Simulation summary

Crystal	System	Method	Remark	Initial-state O 1s core-level binding energy shift relative to the O average in the defect-free film [eV]	O 1s binding energy shift without final-state effects, relative to the same atom in the absence of the defect [eV]
amorphous indium gallium zinc oxide with an atomic ratio of In:Ga:Zn = 10:1:1	O atom (bonded to 3 In; 3.38 Å from the defect) at interstitial H (charge -1; as H on metal; nearest metals Ga at 1.6 Å, In at 2.9 Å, In at 3.1 Å, Zn at 3.2 Å and In at 3.3 Å)	r2SCAN meta-GGA	not checked against measurements; a learned potential made the glass; the structure isn't a minimum in HSE06; usually not the lowest form at this charge; without the cell's charged background, about 0.2 eV higher per unit of positive charge; with the core hole its sign may differ	0.13	0.09
amorphous In-Zn oxide (In:Zn = 2:1)	O atom (bonded to 3 In; to 4 In without the defect; 2.44 Å from the defect) at interstitial H (charge -1; as a hydroxyl; nearest metals In at 2.4 Å, In at 2.5 Å, In at 2.6 Å, Zn at 2.6 Å and In at 2.9 Å)	r2SCAN meta-GGA	not checked against measurements; a learned potential made the glass; the structure isn't a minimum in HSE06; it may ionize in a larger cell; metals trap two of the electrons, and in HSE06 such forms are almost never as stable as charge +1; includes a lasting rearrangement of the glass; without the cell's charged background, about 0.2 eV higher per unit of positive charge; with the core hole its sign may differ	0.13	-0.29
amorphous In-Ga-Zn oxide (In:Ga:Zn = 1:3:2)	O atom (bonded to 2 In and 1 Ga; 3.34 Å from the defect) at an O vacancy (charge 0; the missing O was bonded to 3 Ga; nearest metals Ga at 1.6 Å, Ga at 2.5 Å, Zn at 2.6 Å, Ga at 2.6 Å and Ga at 3.3 Å)	r2SCAN meta-GGA	not checked against measurements; a learned potential made the glass; with the core hole its sign may differ	-0.45	0.10
amorphous Ga-Zn-O with Ga:Zn = 5:1	O atom (bonded to 3 Ga; 3.70 Å from the defect) at interstitial H (charge +1; as a hydroxyl; nearest metals Ga at 2.3 Å, Ga at 2.5 Å, Zn at 2.6 Å, Ga at 2.6 Å and Zn at 3.1 Å)	r2SCAN meta-GGA	not checked against measurements; a learned potential made the glass; without the cell's charged background, about 0.2 eV higher per unit of positive charge; with the core hole its sign may differ	0.43	0.32
amorphous indium gallium zinc oxide with an atomic ratio of In:Ga:Zn = 2:3:1	O atom (bonded to 1 In, 1 Ga and 2 Zn; 2.91 Å from the defect) at an O vacancy (charge 0; the missing O was bonded to 2 Ga and 1 Zn; nearest metals Ga at 0.9 Å, Ga at 2.0 Å, Zn at 2.2 Å, Zn at 2.9 Å and Ga at 3.2 Å)	r2SCAN meta-GGA	not checked against measurements; a learned potential made the glass; includes a lasting rearrangement of the glass; with the core hole its sign may differ	0.12	0.12
amorphous Ga-Zn oxide (Ga:Zn = 1:1)	O atom (bonded to 2 Ga and 1 Zn; 2.97 Å from the defect) at interstitial H (charge -1; as a hydroxyl; nearest metals Zn at 2.5 Å, Ga at 2.5 Å, Zn at 2.5 Å, Ga at 2.6 Å and Ga at 3.0 Å)	r2SCAN meta-GGA	not checked against measurements; a learned potential made the glass; metals trap two of the electrons; includes a lasting rearrangement of the glass; without the cell's charged background, about 0.2 eV higher per unit of positive charge; with the core hole its sign may differ	0.07	0.14
a-InGaZnO₄ model prepared by cooling at 3 K/ps	O atom (bonded to 1 In, 1 Ga and 1 Zn; 2.58 Å from the defect) at interstitial H (charge -1; as H on metal; nearest metals Ga at 1.8 Å, In at 1.9 Å, Ga at 2.6 Å, In at 2.8 Å and Zn at 3.5 Å)	r2SCAN meta-GGA	not checked against measurements; a learned potential made the glass; usually not the lowest form at this charge; includes a lasting rearrangement of the glass; without the cell's charged background, about 0.2 eV higher per unit of positive charge; with the core hole its sign may differ	-0.29	0.01
amorphous In-Ga-O with In:Ga = 1:5	O atom (bonded to 3 Ga; 2.59 Å from the defect) at an O vacancy with one H 2.2 Å away (charge -1; as H on metal; the missing O was bonded to 3 Ga; the metals nearest to the vacant site are Ga at 1.5 Å, Ga at 1.6 Å, Ga at 2.2 Å, In at 3.2 Å and Ga at 3.4 Å)	r2SCAN meta-GGA	not checked against measurements; a learned potential made the glass; metals trap two of the electrons, and in HSE06 such forms are almost never as stable as charge +1; without the cell's charged background, about 0.2 eV higher per unit of positive charge; with the core hole its sign may differ	-0.19	-0.03
amorphous In-Ga-Zn oxide (In:Ga:Zn = 1:2:1)	O atom (bonded to 2 In and 2 Ga; 2.73 Å from the defect) at an O vacancy holding one H (charge +1; as H on metal; the missing O was bonded to 1 In and 2 Ga; nearest metals Ga at 1.6 Å, Ga at 2.8 Å, In at 2.8 Å, In at 2.9 Å and Zn at 3.2 Å)	r2SCAN meta-GGA	not checked against measurements; a learned potential made the glass; without the cell's charged background, about 0.2 eV higher per unit of positive charge; with the core hole its sign may differ	0.46	0.11
amorphous indium gallium zinc oxide with an atomic ratio of In:Ga:Zn = 1:1:4	O atom (of a hydroxyl; neighbours Zn at 2.01 Å (which has 4 O), Zn at 2.06 Å (3 O), Zn at 2.08 Å (5 O); H at 1.025 Å; 1.03 Å from the defect) at interstitial H (charge -1; as a hydroxyl; nearest metals Zn at 2.3 Å, Zn at 2.5 Å, Zn at 2.5 Å, Zn at 2.6 Å and Zn at 2.9 Å)	r2SCAN meta-GGA	not checked against measurements; a learned potential made the glass; metals trap two of the electrons, and in HSE06 such forms are almost never as stable as charge +1; includes a lasting rearrangement of the glass; without the cell's charged background, about 0.2 eV higher per unit of positive charge; with the core hole its sign may differ	0.68	0.61
amorphous indium gallium zinc oxide with an atomic ratio of In:Ga:Zn = 2:1:1	O atom (bonded to 1 In, 1 Ga and 1 Zn; 2.80 Å from the defect) at an O vacancy holding one H (charge +1; as H on metal; the missing O was bonded to 1 In and 2 Ga; nearest metals Ga at 1.7 Å, Ga at 2.2 Å, In at 2.3 Å, In at 3.0 Å and Zn at 3.4 Å)	r2SCAN meta-GGA	not checked against measurements; a learned potential made the glass; without the cell's charged background, about 0.2 eV higher per unit of positive charge; with the core hole its sign may differ	0.18	0.25
amorphous Ga2O3	O atom (bonded to 3 Ga; 2.48 Å from the defect) at an O vacancy (charge +2; the missing O was bonded to 3 Ga; nearest metals Ga at 1.9 Å, Ga at 2.4 Å, Ga at 2.7 Å, Ga at 3.0 Å and Ga at 3.2 Å)	r2SCAN meta-GGA	not checked against measurements; a learned potential made the glass; without the cell's charged background, about 0.2 eV higher per unit of positive charge; with the core hole its sign may differ	0.91	0.42
amorphous In-Ga-Zn oxide (In:Ga:Zn = 5:1:6)	O atom (bonded to 2 In and 1 Ga; 3.18 Å from the defect) at an O vacancy with one H 3.2 Å away (charge -1; as H on metal; the missing O was bonded to 1 In, 1 Ga and 1 Zn; the metals nearest to the vacant site are In at 1.7 Å, In at 2.0 Å, In at 2.3 Å, Zn at 2.3 Å and Zn at 3.7 Å)	r2SCAN meta-GGA	not checked against measurements; a learned potential made the glass; the structure isn't a minimum in HSE06; metals trap two of the electrons, and in HSE06 such forms are almost never as stable as charge +1; without the cell's charged background, about 0.2 eV higher per unit of positive charge; with the core hole its sign may differ	-0.15	-0.06
amorphous indium gallium zinc oxide with an atomic ratio of In:Ga:Zn = 4:1:1	O atom (bonded to 3 In; to 3 In and 1 Zn without the defect; 2.78 Å from the defect) at an O vacancy with one H 2.9 Å away (charge -1; as H on metal; the missing O was bonded to 3 In and 1 Zn; the metals nearest to the vacant site are In at 1.9 Å, In at 2.1 Å, Zn at 2.2 Å, In at 2.2 Å and In at 3.6 Å)	r2SCAN meta-GGA	not checked against measurements; a learned potential made the glass; it may ionize in a larger cell; metals trap two of the electrons, and in HSE06 such forms are almost never as stable as charge +1; without the cell's charged background, about 0.2 eV higher per unit of positive charge; with the core hole its sign may differ	-0.28	-0.10
amorphous In-Ga-O with In:Ga = 1:2	O atom (bonded to 1 In and 2 Ga; 3.49 Å from the defect) at an O vacancy (charge +2; the missing O was bonded to 1 In and 3 Ga; nearest metals Ga at 1.8 Å, Ga at 2.3 Å, In at 2.8 Å, Ga at 3.2 Å and Ga at 3.5 Å)	r2SCAN meta-GGA	not checked against measurements; a learned potential made the glass; without the cell's charged background, about 0.2 eV higher per unit of positive charge; with the core hole its sign may differ	0.04	-0.28
amorphous In-Zn-O with In:Zn = 1:3	O atom (bonded to 1 In and 3 Zn; 2.86 Å from the defect) at interstitial H (charge -1; as a hydroxyl; nearest metals Zn at 2.4 Å, Zn at 2.7 Å, Zn at 2.7 Å, In at 2.8 Å and In at 2.9 Å)	r2SCAN meta-GGA	not checked against measurements; a learned potential made the glass; it may ionize in a larger cell; metals trap two of the electrons, and in HSE06 such forms are almost never as stable as charge +1; includes a lasting rearrangement of the glass; without the cell's charged background, about 0.2 eV higher per unit of positive charge; with the core hole its sign may differ	-0.10	-0.38
amorphous In-Zn oxide (In:Zn = 5:1)	O atom (bonded to 3 In; 2.35 Å from the defect) at interstitial H (charge +1; as a hydroxyl; nearest metals Zn at 2.3 Å, In at 2.4 Å, In at 2.4 Å, In at 2.6 Å and In at 3.7 Å)	r2SCAN meta-GGA	not checked against measurements; a learned potential made the glass; without the cell's charged background, about 0.2 eV higher per unit of positive charge; with the core hole its sign may differ	0.18	0.17
amorphous In-Ga-O with In:Ga = 3:1	O atom (bonded to 1 In and 2 Ga; 3.29 Å from the defect) at an O vacancy (charge +2; the missing O was bonded to 2 In and 2 Ga; nearest metals Ga at 2.2 Å, Ga at 2.3 Å, In at 2.3 Å, In at 2.4 Å and Ga at 3.6 Å)	r2SCAN meta-GGA	not checked against measurements; a learned potential made the glass; without the cell's charged background, about 0.2 eV higher per unit of positive charge; with the core hole its sign may differ	-0.33	0.06
amorphous Ga-Zn oxide (Ga:Zn = 2:1)	O atom (bonded to 2 Ga and 1 Zn; 2.78 Å from the defect) at interstitial H (charge -1; as a hydroxyl; nearest metals Ga at 2.5 Å, Zn at 2.6 Å, Ga at 2.7 Å, Zn at 2.7 Å and Zn at 2.9 Å)	r2SCAN meta-GGA	not checked against measurements; a learned potential made the glass; metals trap two of the electrons; includes a lasting rearrangement of the glass; without the cell's charged background, about 0.2 eV higher per unit of positive charge; with the core hole its sign may differ	-0.22	-0.32
amorphous indium gallium zinc oxide with an atomic ratio of In:Ga:Zn = 2:1:2	O atom (bonded to 1 In and 2 Ga; 2.80 Å from the defect) at an O vacancy with one H 2.2 Å away (charge -1; as H on metal; the missing O was bonded to 2 In and 1 Zn; the metals nearest to the vacant site are Zn at 1.7 Å, In at 2.0 Å, In at 2.4 Å, Zn at 2.9 Å and Ga at 3.5 Å)	r2SCAN meta-GGA	not checked against measurements; a learned potential made the glass; metals trap two of the electrons, and in HSE06 such forms are almost never as stable as charge +1; without the cell's charged background, about 0.2 eV higher per unit of positive charge; with the core hole its sign may differ	0.37	0.08
amorphous In-Ga-O with In:Ga = 2:1	O atom (neighbours Ga at 1.87 Å (which has 4 O), Ga at 1.92 Å (5 O), In at 2.10 Å (6 O); 2.48 Å from the defect) at an O vacancy (charge +2; the missing O was bonded to 1 In and 2 Ga; nearest metals Ga at 2.1 Å, In at 2.2 Å, Ga at 2.6 Å, Ga at 2.8 Å and In at 3.6 Å)	r2SCAN meta-GGA	not checked against measurements; a learned potential made the glass; includes a lasting rearrangement of the glass; without the cell's charged background, about 0.2 eV higher per unit of positive charge; with the core hole its sign may differ	0.29	0.76
amorphous indium gallium zinc oxide with an atomic ratio of In:Ga:Zn = 3:1:2	O atom (bonded to 2 In and 2 Zn; 2.50 Å from the defect) at an O vacancy with one H 2.3 Å away (charge -1; as H on metal; the missing O was bonded to 3 In and 1 Ga; the metals nearest to the vacant site are Ga at 1.8 Å, In at 2.1 Å, In at 2.3 Å, In at 2.7 Å and Zn at 3.0 Å)	r2SCAN meta-GGA	not checked against measurements; a learned potential made the glass; the structure isn't a minimum in HSE06; it may ionize in a larger cell; metals trap two of the electrons, and in HSE06 such forms are almost never as stable as charge +1; without the cell's charged background, about 0.2 eV higher per unit of positive charge; with the core hole its sign may differ	-0.70	-0.23
amorphous indium gallium zinc oxide with an atomic ratio of In:Ga:Zn = 2:1:3	O atom (neighbours Zn at 1.91 Å (which has 4 O), In at 2.06 Å (5 O), In at 2.14 Å (4 O); 3.15 Å from the defect) at an O vacancy (charge 0; the missing O was bonded to 1 In and 3 Zn; nearest metals In at 1.4 Å, Zn at 1.9 Å, Zn at 2.0 Å, Zn at 2.2 Å and Zn at 3.2 Å)	r2SCAN meta-GGA	not checked against measurements; a learned potential made the glass; with the core hole its sign may differ	-0.21	-0.56
amorphous Ga-Zn-O with Ga:Zn = 1:2	O atom (bonded to 4 Zn; 2.94 Å from the defect) at an O vacancy holding one H (charge +1; as H on metal; the missing O was bonded to 1 Ga and 3 Zn; nearest metals Zn at 1.7 Å, Zn at 2.3 Å, Zn at 2.5 Å, Zn at 2.6 Å and Ga at 3.3 Å)	r2SCAN meta-GGA	not checked against measurements; a learned potential made the glass; includes a lasting rearrangement of the glass; without the cell's charged background, about 0.2 eV higher per unit of positive charge; with the core hole its sign may differ	-0.40	0.20